Compound & System & Functional & Remark & Nuclear quadrupole coupling constant C_Q of ⁶⁷Zn [MHz] & Asymmetry parameter η of the electric field gradient tensor \\
\hline
glassy InGaZnO$_4$ & Zn atom (bonded to 4 O; 3.65 Å from the defect) at interstitial H (charge -1; as H on metal; nearest metals In at 1.7 Å, Ga at 2.4 Å, In at 2.6 Å, In at 3.1 Å and In at 3.2 Å) & r2SCAN & such values missed their lab check; a learned potential made the glass; usually not the lowest form at this charge & 19.8 & 0.45 \\